We ran DD-r2SCAN on O on N's site next to Si on N's site in beta-Si3N4 [P63/m] (in its lowest form at each charge) (remark: not checked against measurements) and found that its lowest principal value of the elastic dipole (positive if it expands the crystal) (charge -2, Fermi level at the valence band top) is 19.6 eV, its middle principal value of the elastic dipole (positive if it expands the crystal) (charge -2, Fermi level at the valence band top) is 28.4 eV and its highest principal value of the elastic dipole (positive if it expands the crystal) (charge -2, Fermi level at the valence band top) is 35.5 eV.
When a pair made of a C antisite on the Si site and a H interstitial (C_{Si}–Hᵢ) in 4H-SiC (minimum-energy configuration at every charge state) is calculated with r²SCAN (remark: not checked against measurements), the lowest principal value of the elastic dipole (positive if it expands the crystal) (charge +1, Fermi level at the valence band top) is -15.3 eV, the middle principal value of the elastic dipole (positive if it expands the crystal) (charge +1, Fermi level at the valence band top) is -9.1 eV and the highest principal value of the elastic dipole (positive if it expands the crystal) (charge +1, Fermi level at the valence band top) is 10.0 eV.
We ran HSE06 on a pair made of Si on the In site and a missing O atom (Si_{In}–v_{O}) in bixbyite In₂O₃ (minimum-energy configuration at every charge state) (remark: not checked against measurements) and found that its lowest principal value of the elastic dipole (positive if it expands the crystal) (charge +3, Fermi level at the valence band top) is -11.7 eV, its middle principal value of the elastic dipole (positive if it expands the crystal) (charge +3, Fermi level at the valence band top) is -1.2 eV and its highest principal value of the elastic dipole (positive if it expands the crystal) (charge +3, Fermi level at the valence band top) is 3.2 eV.
When a pair made of a substitutional Ga dopant and a Li interstitial (Ga_{Si}–Liᵢ) in Si (minimum-energy configuration at every charge state) is calculated with r²SCAN, the lowest principal value of the elastic dipole (positive if it expands the crystal) (charge 0) is 4.9 eV, the middle principal value of the elastic dipole (positive if it expands the crystal) (charge 0) is 4.9 eV and the highest principal value of the elastic dipole (positive if it expands the crystal) (charge 0) is 5.5 eV.
When a pair made of Si on the Zr site and a H interstitial (Si_{Zr}–Hᵢ) in monoclinic ZrO₂ [P2₁/c] (minimum-energy configuration at every charge state) is calculated with HSE06 (remark: not checked against measurements), the lowest principal value of the elastic dipole (positive if it expands the crystal) (charge -1, Fermi level at the valence band top) is 6.1 eV, the middle principal value of the elastic dipole (positive if it expands the crystal) (charge -1, Fermi level at the valence band top) is 8.5 eV and the highest principal value of the elastic dipole (positive if it expands the crystal) (charge -1, Fermi level at the valence band top) is 13.8 eV.
We ran r²SCAN on a pair made of N on the O site and Si on the Hf site (N_{O}–Si_{Hf}) in monoclinic HfZrO₄ [Pc] (chemically ordered alloy, most stable configuration at every charge state) (remark: not checked against measurements) and found that its lowest principal value of the elastic dipole (positive if it expands the crystal) (charge +3, Fermi level at the valence band top) is -8.3 eV, its middle principal value of the elastic dipole (positive if it expands the crystal) (charge +3, Fermi level at the valence band top) is 0.0 eV and its highest principal value of the elastic dipole (positive if it expands the crystal) (charge +3, Fermi level at the valence band top) is 2.4 eV.
When a Ru interstitial (Ruᵢ) in m-HfO₂ (in the lowest-lying minimum on its diffusion path) is calculated with HSE06 (remark: the supercell may bias an open shell's anisotropy; not checked against measurements), the lowest principal value of the elastic dipole (positive if it expands the crystal) (charge +1, Fermi level at the valence band top) is 4.2 eV, the middle principal value of the elastic dipole (positive if it expands the crystal) (charge +1, Fermi level at the valence band top) is 11.7 eV and the highest principal value of the elastic dipole (positive if it expands the crystal) (charge +1, Fermi level at the valence band top) is 17.1 eV.
We ran HSE06 on an Al interstitial (Alᵢ) in GaP (in the lowest-lying minimum on its diffusion path) (remark: a rival form or path lies close; not checked against measurements) and found that its lowest principal value of the elastic dipole (positive if it expands the crystal) (charge +1, Fermi level at the valence band top) is 8.6 eV, its middle principal value of the elastic dipole (positive if it expands the crystal) (charge +1, Fermi level at the valence band top) is 11.0 eV and its highest principal value of the elastic dipole (positive if it expands the crystal) (charge +1, Fermi level at the valence band top) is 11.0 eV.
We ran r²SCAN on a pair made of a substitutional O dopant and a substitutional O dopant (O_{C}–O_{C}) in diamond (C) (minimum-energy configuration at every charge state) (remark: the spin is unsure) and found that its lowest principal value of the elastic dipole (positive if it expands the crystal) (charge 0) is -8.1 eV, its middle principal value of the elastic dipole (positive if it expands the crystal) (charge 0) is 18.3 eV and its highest principal value of the elastic dipole (positive if it expands the crystal) (charge 0) is 41.7 eV.
We ran HSE06 on a pair made of B on the Al site and a missing Al atom (B_{Al}–v_{Al}) in AlN (minimum-energy configuration at every charge state) (remark: not checked against measurements) and found that its lowest principal value of the elastic dipole (positive if it expands the crystal) (charge -2, Fermi level at the valence band top) is -20.0 eV, its middle principal value of the elastic dipole (positive if it expands the crystal) (charge -2, Fermi level at the valence band top) is 0.2 eV and its highest principal value of the elastic dipole (positive if it expands the crystal) (charge -2, Fermi level at the valence band top) is 4.7 eV.
When a pair made of Mg on the Ga site and a missing N atom (Mg_{Ga}–v_{N}) in GaN (minimum-energy configuration at every charge state) is calculated with HSE06 (remark: not checked against measurements), the lowest principal value of the elastic dipole (positive if it expands the crystal) (charge +2, Fermi level at the valence band top) is 10.9 eV, the middle principal value of the elastic dipole (positive if it expands the crystal) (charge +2, Fermi level at the valence band top) is 16.6 eV and the highest principal value of the elastic dipole (positive if it expands the crystal) (charge +2, Fermi level at the valence band top) is 18.8 eV.
We ran r²SCAN on a Li interstitial (Liᵢ) in monoclinic Ga₂O₃ (minimum-energy configuration at every charge state) (remark: not checked against measurements) and found that its lowest principal value of the elastic dipole (positive if it expands the crystal) (charge +1, Fermi level at the valence band top) is 1.3 eV, its middle principal value of the elastic dipole (positive if it expands the crystal) (charge +1, Fermi level at the valence band top) is 5.0 eV and its highest principal value of the elastic dipole (positive if it expands the crystal) (charge +1, Fermi level at the valence band top) is 11.0 eV.
When a pair made of F on the O site and a missing O atom (F_{O}–v_{O}) in quartz (SiO₂) [P3₂21] (minimum-energy configuration at every charge state) is calculated with DD-r2SCAN (remark: not checked against measurements), the lowest principal value of the elastic dipole (positive if it expands the crystal) (charge +1, Fermi level at the valence band top) is -10.5 eV, the middle principal value of the elastic dipole (positive if it expands the crystal) (charge +1, Fermi level at the valence band top) is -0.5 eV and the highest principal value of the elastic dipole (positive if it expands the crystal) (charge +1, Fermi level at the valence band top) is 1.1 eV.
When a pair made of Ga on the Al site and a missing Al atom (Ga_{Al}–v_{Al}) in theta-Al₂O₃ [C2/m] (in the lowest-lying minimum on its diffusion path) is calculated with r²SCAN (remark: a rival form or path lies close; not checked against measurements), the lowest principal value of the elastic dipole (positive if it expands the crystal) (charge -3, Fermi level at the valence band top) is -5.8 eV, the middle principal value of the elastic dipole (positive if it expands the crystal) (charge -3, Fermi level at the valence band top) is 9.5 eV and the highest principal value of the elastic dipole (positive if it expands the crystal) (charge -3, Fermi level at the valence band top) is 13.1 eV.
We ran DD-r2SCAN on Pd on the Si site (Pd_{Si}) in zinc-blende SiGe (chemically ordered alloy, most stable configuration at every charge state) (remark: not checked against measurements) and found that its lowest principal value of the elastic dipole (positive if it expands the crystal) (charge +1, Fermi level at the valence band top) is -2.5 eV, its middle principal value of the elastic dipole (positive if it expands the crystal) (charge +1, Fermi level at the valence band top) is -1.5 eV and its highest principal value of the elastic dipole (positive if it expands the crystal) (charge +1, Fermi level at the valence band top) is 6.5 eV.
When a vacancy of Ti in anatase TiO2 [I41/amd] (in its lowest form at each charge) is calculated with HSE06 (remark: a doubtful state; the supercell may bias an open shell's anisotropy; not checked against measurements), the lowest principal value of the elastic dipole (positive if it expands the crystal) (charge 0) is 8.0 eV, the middle principal value of the elastic dipole (positive if it expands the crystal) (charge 0) is 10.4 eV and the highest principal value of the elastic dipole (positive if it expands the crystal) (charge 0) is 11.9 eV.